First-principles data

the reaction SiCH3* + H* → CH4* + Si* on Si/Ti-terminated Ti5Si3(0001) | rev-vdW-DF2 (remark: a stray imaginary mode, so a lower structure may lie near; the program warned about an electronic state; a lower path, on which other bonds change too, may exist; a much lower path may exist) | C-Si distance in the transition state (breaking bond) 2.15 Å | C-H distance in the transition state (forming bond) 1.39 Å | magnitude of the transition state's imaginary frequency (rigid slab) 1236 cm-1 | net Bader charge on the adsorbate in the transition state -0.20 e | zero-point correction to the forward barrier -0.10 eV
the reaction SiH3CH3* → CH3* + SiH3* on Si-terminated Mo3Si(110) precovered with 3.7 N(CH3)2 per nm², 1.35 nm² cell | rev-vdW-DF2 (remark: the layer rearranges into a higher form than its reference, and a lower one may exist; the search may have missed a lower arrangement of the layer) | C-Si distance in the transition state (breaking bond) 2.27 Å | magnitude of the transition state's imaginary frequency (rigid slab) 304 cm-1 | net Bader charge on the adsorbate in the transition state -0.64 e | zero-point correction to the forward barrier -0.04 eV
SiBr2CH3* dissociation to CH3* and SiBr2* on the Si termination of ZrSi2(021) (c < a < b setting) | rev-vdW-DF2 | C-Si distance in the transition state (breaking bond) 2.13 Å | magnitude of the transition state's imaginary frequency (rigid slab) 179 cm-1 | net Bader charge on the adsorbate in the transition state -0.64 e | zero-point correction to the forward barrier -0.07 eV